Simulation summary

Formula & Symmetry & System & Theory & Remark & Result \\
\hline
In$_{2}$Ga$_{3}$AlN$_{6}$ & Pm & biaxially strained by +1.5% in the (001) plane, cell otherwise fixed & DFT-PBE & - & ⟨d$_{NN}$⟩ 1.993 Å; smallest first-neighbour distance of indium 2.123 Å; maximum first-shell In–neighbour separation r$_{max}$ 2.204 Å \\
hcp Au & - & +5.4% shear deformation between [1-100] and [0001] & DFT-PBE & - & ⟨d$_{NN}$⟩ 2.912 Å; smallest first-neighbour distance of gold 2.912 Å; maximum first-shell Au–neighbour separation r$_{max}$ 3.069 Å \\
TlGa$_{2}$As$_{3}$ & I-4m2 & at the lattice parameters of TlGa$_{2}$P$_{3}$ & DFT-PBE & - & ⟨d$_{NN}$⟩ 2.437 Å; average As-site bond length (4 nearest neighbors) 2.471 Å \\
InSbAlAs$_{3}$ & Imm2 & at the lattice parameters of InGaAlAs$_{3}$ & DFT-PBEsol & - & ⟨d$_{NN}$⟩ 2.472 Å; average Sb-site bond length (4 nearest neighbors) 2.652 Å \\
cubic BP & - & biaxially strained by +3% in the (001) plane, cell otherwise fixed & DFT-PBEsol & - & ⟨d$_{NN}$⟩ 1.997 Å; smallest first-neighbour distance of boron 1.997 Å; maximum first-shell B–neighbour separation r$_{max}$ 1.997 Å \\
CdI2-type RhTe$_{2}$ & - & biaxially strained by +2.4% in the (0001) plane, cell otherwise fixed & DFT-PBEsol & - & ⟨d$_{NN}$⟩ 2.657 Å; smallest first-neighbour distance of rhodium 2.657 Å; maximum first-shell Rh–neighbour separation r$_{max}$ 2.657 Å \\
KLaTi2O6 & Amm2 & +1.12% shear strain between [100] and [001] & DFT-PBE & - & ⟨d$_{NN}$⟩ 2.060 Å; smallest first-neighbour distance of potassium 2.753 Å; maximum first-shell K–neighbour separation r$_{max}$ 2.974 Å \\
PbTiN$_{2}$ & R-3m & at the lattice parameters of GeTiN$_{2}$ & DFT-PBE & - & ⟨d$_{NN}$⟩ 2.147 Å; average Pb-site bond length (6 nearest neighbors) 2.466 Å \\
Pt$_{2}$CoNiSi$_{4}$ & Pm & at the lattice parameters of Pt$_{2}$PdNiSi$_{4}$ & DFT-PBEsol & - & ⟨d$_{NN}$⟩ 2.348 Å; average Co-site bond length (10 nearest neighbors) 2.566 Å \\
Ba$_{4}$SrZr$_{5}$O$_{15}$ & Cmmm & biaxially strained by +2.25% in the (001) plane, cell otherwise fixed & DFT-PBE & - & ⟨d$_{NN}$⟩ 2.306 Å; smallest first-neighbour distance of zirconium 2.108 Å; maximum first-shell Zr–neighbour separation r$_{max}$ 2.169 Å \\
EuSnN$_{2}$ & P3m1 & biaxially strained by -3% in the (10-10) plane, cell otherwise fixed & DFT-PBE & - & ⟨d$_{NN}$⟩ 2.137 Å; smallest first-neighbour distance of europium 2.286 Å; maximum first-shell Eu–neighbour separation r$_{max}$ 2.446 Å \\
W3AlC2 & P63/mmc & -2.4% uniaxial strain along [0001], other dimensions held & DFT-PBEsol & - & ⟨d$_{NN}$⟩ 2.211 Å; smallest first-neighbour distance of aluminum 2.747 Å; maximum first-shell Al–neighbour separation r$_{max}$ 3.035 Å \\
Hf2ZrTi2N5 & R3m & +1.5% biaxial strain in the (0001) plane, other dimensions held & DFT (LDA) & - & ⟨d$_{NN}$⟩ 2.192 Å; smallest first-neighbour distance of hafnium 2.213 Å; maximum first-shell Hf–neighbour separation r$_{max}$ 2.247 Å \\
hexagonal ScSe$_{2}$Te$_{2}$V & P$\bar{6}$m2, hexagonal & +2% biaxial strain in (0001), no Poisson relaxation & PBE+D3(BJ) & - & ⟨d$_{NN}$⟩ 2.721 Å; smallest first-neighbour distance of scandium 2.901 Å; maximum first-shell Sc–neighbour separation r$_{max}$ 2.901 Å \\
LuPtSn$_{2}$ & P4/mmm & - & DFT-PBEsol & doubtful & ⟨d$_{NN}$⟩ 3.053 Å \\
TaNbO$_{5}$ & P2$_{1}$/m & +2.25% shear deformation between [010] and [100] & DFT-PBE & - & ⟨d$_{NN}$⟩ 1.882 Å; smallest first-neighbour distance of tantalum 1.844 Å; maximum first-shell Ta–neighbour separation r$_{max}$ 2.219 Å \\
VOTe & Pmn2$_{1}$ & at the lattice parameters of TaOTe & DFT-PBEsol & - & ⟨d$_{NN}$⟩ 2.215 Å; average V-site bond length (3 nearest neighbors) 2.011 Å \\
raspite-type PbWO$_{4}$ & - & uniaxially strained by +1% along [100], zero transverse strain & DFT-PBE & - & ⟨d$_{NN}$⟩ 1.943 Å; smallest first-neighbour distance of tungsten 1.790 Å; maximum first-shell W–neighbour separation r$_{max}$ 2.277 Å \\
LaNi$_{2}$P$_{2}$ & I4/mmm & +1.2% shear deformation between [110] and [001] & DFT-PBE & - & ⟨d$_{NN}$⟩ 2.462 Å; smallest first-neighbour distance of nickel 2.305 Å; maximum first-shell Ni–neighbour separation r$_{max}$ 2.317 Å \\
PbSnSSe & R3m & +4.5% shear deformation between [1-100] and [0001] & DFT-PBE & - & ⟨d$_{NN}$⟩ 2.878 Å; smallest first-neighbour distance of sulfur 2.842 Å; maximum first-shell S–neighbour separation r$_{max}$ 3.142 Å \\
ZrSe$_{2}$ & P-3m1 & uniaxially strained by +2% along [1-100], zero transverse strain & PBE+D3(BJ) & - & ⟨d$_{NN}$⟩ 2.685 Å; smallest first-neighbour distance of selenium 2.685 Å; maximum first-shell Se–neighbour separation r$_{max}$ 2.699 Å \\
Mg2YTaO6 & P4/mmm & on the lattice of Mg2ScTaO6 & DFT-r2SCAN & - & ⟨d$_{NN}$⟩ 2.060 Å; average Y-site bond length (6 nearest neighbors) 2.018 Å \\
Sb & Im-3m & - & DFT-PBE & - & ⟨d$_{NN}$⟩ 3.275 Å; a 3.781 Å; average Sb-site bond length (8 nearest neighbors) 3.275 Å \\
Fe$_{2}$Co$_{2}$PtNi & Amm2 & biaxially strained by +2% in the (001) plane, cell otherwise fixed & DFT-PBE & - & ⟨d$_{NN}$⟩ 2.486 Å; smallest first-neighbour distance of platinum 2.681 Å; maximum first-shell Pt–neighbour separation r$_{max}$ 3.032 Å \\
Sc$_{3}$InN$_{4}$ & R-3m & uniaxially strained by +1.5% along [1-100], zero transverse strain & DFT-PBE & - & ⟨d$_{NN}$⟩ 2.273 Å; smallest first-neighbour distance of indium 2.333 Å; maximum first-shell In–neighbour separation r$_{max}$ 2.351 Å \\
ZrTiPd$_{2}$Si$_{4}$ & Pm & biaxially strained by +2% in the (100) plane, cell otherwise fixed & DFT-r2SCAN & - & ⟨d$_{NN}$⟩ 2.471 Å; smallest first-neighbour distance of titanium 2.593 Å; maximum first-shell Ti–neighbour separation r$_{max}$ 2.767 Å \\
In$_{2}$AlSb$_{2}$As & Imm2 & at the lattice parameters of In$_{2}$GaSb$_{2}$As & DFT-PBEsol & - & ⟨d$_{NN}$⟩ 2.612 Å; average Al-site bond length (4 nearest neighbors) 2.597 Å \\
ScAlN$_{2}$ & P3m1 & at the lattice parameters of GaAlN$_{2}$ & DFT-PBE & - & ⟨d$_{NN}$⟩ 1.905 Å; average Sc-site bond length (4 nearest neighbors) 1.995 Å \\
TiMo$_{3}$N$_{4}$ & P-3m1 & biaxially strained by +2% in the (0001) plane, cell otherwise fixed & DFT (LDA) & - & ⟨d$_{NN}$⟩ 2.147 Å; smallest first-neighbour distance of titanium 2.171 Å; maximum first-shell Ti–neighbour separation r$_{max}$ 2.171 Å \\
BiSbSe3 & - & sheet, +1% biaxial strain in its plane & DFT-PBE & - & ⟨d$_{NN}$⟩ 2.869 Å; distance between the outermost atomic planes 6.927 Å; smallest first-neighbour distance of selenium 2.784 Å; maximum first-shell Se–neighbour separation r$_{max}$ 3.079 Å \\
NaSbBr$_{4}$ & - & 2D sheet & DFT-PBEsol & - & ⟨d$_{NN}$⟩ 2.813 Å; distance between the outermost atomic planes 3.290 Å; a 4.097 Å; lattice parameter b 7.351 Å; average Na-site bond length (6 nearest neighbors) 2.957 Å \\
Cd$_{4}$Se$_{3}$S & P-43m & biaxially strained by +1% in the (001) plane, cell otherwise fixed & DFT-PBE & - & ⟨d$_{NN}$⟩ 2.642 Å; smallest first-neighbour distance of selenium 2.695 Å; maximum first-shell Se–neighbour separation r$_{max}$ 2.696 Å \\